Simulation summary

- lonsdaleite (carbon), +1.6% (0001) biaxial strain: SevenNet-0 (machine-learned potential) energy relative to the unstrained cell 9.094 meV/atom, mean in-plane stress, positive in tension 15.54 GPa